Computed values

Q: What does PBE give for RuCo5 intermetallic (#38) (+3% biaxial strain parallel to (100))?
A: The total magnetic moment per atom is 1.20 Bohr magnetons per atom.